DFT results

Bi5La6Se (C2/m)
functional: r²SCAN+rVV10
remark: metallic, and in good metals electrons carry most of the heat
Pugh's ductility index (B/G): 1.75
v_l: 3.57 km/s
shear sound velocity: 2.03 km/s
average sound velocity: 2.26 km/s
Debye temperature: 206 K
minimum lattice thermal conductivity: 0.40 W/mK

Cu4MnPd4 (I4/mmm)
functional: r2SCAN
remark: metallic, and in good metals electrons carry most of the heat
Pugh's ductility index (B/G): 2.86
v_l: 4.87 km/s
shear sound velocity: 2.38 km/s
average sound velocity: 2.67 km/s
Debye temperature: 335 K
minimum lattice thermal conductivity: 0.95 W/mK

Au2HfRh (P4/nmm)
functional: r2SCAN
remark: metallic, and in good metals electrons carry most of the heat
Pugh's ductility index (B/G): 3.03
v_l: 3.95 km/s
shear sound velocity: 1.89 km/s
average sound velocity: 2.12 km/s
Debye temperature: 246 K
minimum lattice thermal conductivity: 0.65 W/mK

In4Rh2SrY (Amm2)
functional: r2SCAN
remark: metallic, and in good metals electrons carry most of the heat
Pugh's ductility index (B/G): 2.73
v_l: 3.88 km/s
shear sound velocity: 1.93 km/s
average sound velocity: 2.16 km/s
Debye temperature: 228 K
minimum lattice thermal conductivity: 0.54 W/mK

NbRh3Ta2 (P4/mmm)
functional: r2SCAN
remark: metallic, and in good metals electrons carry most of the heat
Pugh's ductility index (B/G): 2.90
v_l: 5.18 km/s
shear sound velocity: 2.52 km/s
average sound velocity: 2.83 km/s
Debye temperature: 337 K
minimum lattice thermal conductivity: 0.91 W/mK

C6H7K2NO9S (P-1)
functional: r²SCAN+rVV10
Pugh's ductility index (B/G): 2.97
v_l: 4.12 km/s
shear sound velocity: 1.99 km/s
average sound velocity: 2.23 km/s
Debye temperature: 295 K
minimum lattice thermal conductivity: 0.89 W/mK

Al2Pd9Te (P4/mmm)
functional: r2SCAN
remark: metallic, and in good metals electrons carry most of the heat
Pugh's ductility index (B/G): 3.64
v_l: 4.70 km/s
shear sound velocity: 2.11 km/s
average sound velocity: 2.38 km/s
Debye temperature: 286 K
minimum lattice thermal conductivity: 0.81 W/mK

Ge4Te3Se (R3m)
functional: r²SCAN+rVV10
Pugh's ductility index (B/G): 1.42
v_l: 3.51 km/s
shear sound velocity: 2.11 km/s
average sound velocity: 2.34 km/s
Debye temperature: 234 K
minimum lattice thermal conductivity: 0.49 W/mK

Al5PRu6 (Immm)
functional: r2SCAN
remark: metallic, and in good metals electrons carry most of the heat
Pugh's ductility index (B/G): 1.91
v_l: 6.90 km/s
shear sound velocity: 3.83 km/s
average sound velocity: 4.27 km/s
Debye temperature: 541 K
minimum lattice thermal conductivity: 1.5 W/mK

MgSc5Zr4 (P4/mmm)
functional: r2SCAN
remark: metallic, and in good metals electrons carry most of the heat
Pugh's ductility index (B/G): 1.95
v_l: 5.02 km/s
shear sound velocity: 2.77 km/s
average sound velocity: 3.09 km/s
Debye temperature: 320 K
minimum lattice thermal conductivity: 0.71 W/mK

Bi2La4N2Se (C2/m)
functional: r²SCAN+rVV10
remark: metallic, and in good metals electrons carry most of the heat
Pugh's ductility index (B/G): 1.87
v_l: 3.13 km/s
shear sound velocity: 1.75 km/s
average sound velocity: 1.95 km/s
Debye temperature: 188 K
minimum lattice thermal conductivity: 0.39 W/mK

Y2CoPt (Pmc21)
functional: r2SCAN
remark: metallic, and in good metals electrons carry most of the heat
Pugh's ductility index (B/G): 2.78
v_l: 3.87 km/s
shear sound velocity: 1.91 km/s
average sound velocity: 2.15 km/s
Debye temperature: 229 K
minimum lattice thermal conductivity: 0.55 W/mK

BiGaS6Y2 (P21/m)
functional: r²SCAN+rVV10
Pugh's ductility index (B/G): 1.86
v_l: 3.84 km/s
shear sound velocity: 2.15 km/s
average sound velocity: 2.39 km/s
Debye temperature: 243 K
minimum lattice thermal conductivity: 0.53 W/mK

Cd3I2O12Pb2Se4 (P2/c)
functional: r2SCAN
Pugh's ductility index (B/G): 1.96
v_l: 3.02 km/s
shear sound velocity: 1.67 km/s
average sound velocity: 1.86 km/s
Debye temperature: 206 K
minimum lattice thermal conductivity: 0.49 W/mK

IrNi4V (C2/m)
functional: r2SCAN
remark: metallic, and in good metals electrons carry most of the heat
Pugh's ductility index (B/G): 2.33
v_l: 5.78 km/s
shear sound velocity: 3.02 km/s
average sound velocity: 3.38 km/s
Debye temperature: 447 K
minimum lattice thermal conductivity: 1.3 W/mK

Cd4GeS6 (Cc)
functional: r2SCAN
Pugh's ductility index (B/G): 2.13
v_l: 3.80 km/s
shear sound velocity: 2.04 km/s
average sound velocity: 2.28 km/s
Debye temperature: 236 K
minimum lattice thermal conductivity: 0.53 W/mK

AgAl2AuTe4 (I-42m)
functional: r²SCAN+rVV10
Pugh's ductility index (B/G): 3.27
v_l: 3.57 km/s
shear sound velocity: 1.66 km/s
average sound velocity: 1.87 km/s
Debye temperature: 180 K
minimum lattice thermal conductivity: 0.40 W/mK

AuCCoLa2 (P4/mmm)
functional: r2SCAN
remark: metallic, and in good metals electrons carry most of the heat
Pugh's ductility index (B/G): 2.38
v_l: 4.11 km/s
shear sound velocity: 2.14 km/s
average sound velocity: 2.39 km/s
Debye temperature: 257 K
minimum lattice thermal conductivity: 0.61 W/mK

Al2Ti5W (I4/mmm)
functional: r2SCAN
remark: metallic, and in good metals electrons carry most of the heat
Pugh's ductility index (B/G): 1.95
v_l: 6.12 km/s
shear sound velocity: 3.38 km/s
average sound velocity: 3.77 km/s
Debye temperature: 441 K
minimum lattice thermal conductivity: 1.1 W/mK

Sr2Pd4Zn3Ga (P-4m2)
functional: r2SCAN
remark: metallic, and in good metals electrons carry most of the heat
Pugh's ductility index (B/G): 3.96
v_l: 3.90 km/s
shear sound velocity: 1.70 km/s
average sound velocity: 1.92 km/s
Debye temperature: 211 K
minimum lattice thermal conductivity: 0.56 W/mK

InPd3Sr3 (Cmcm)
functional: r2SCAN
remark: metallic, and in good metals electrons carry most of the heat
Pugh's ductility index (B/G): 2.51
v_l: 3.47 km/s
shear sound velocity: 1.77 km/s
average sound velocity: 1.98 km/s
Debye temperature: 198 K
minimum lattice thermal conductivity: 0.44 W/mK

PrBe13 (Fm-3c)
functional: r2SCAN
remark: metallic, and in good metals electrons carry most of the heat
Pugh's ductility index (B/G): 0.88
v_l: 9.47 km/s
shear sound velocity: 6.36 km/s
average sound velocity: 6.95 km/s
Debye temperature: 964 K
minimum lattice thermal conductivity: 2.7 W/mK

Fe3RuV4 (P4/mmm)
functional: r2SCAN
remark: metallic, and in good metals electrons carry most of the heat
Pugh's ductility index (B/G): 1.87
v_l: 5.92 km/s
shear sound velocity: 3.31 km/s
average sound velocity: 3.68 km/s
Debye temperature: 470 K
minimum lattice thermal conductivity: 1.3 W/mK

BaRh12Si6 (R-3m)
functional: r2SCAN
remark: metallic, and in good metals electrons carry most of the heat
Pugh's ductility index (B/G): 2.50
v_l: 5.36 km/s
shear sound velocity: 2.74 km/s
average sound velocity: 3.07 km/s
Debye temperature: 367 K
minimum lattice thermal conductivity: 0.97 W/mK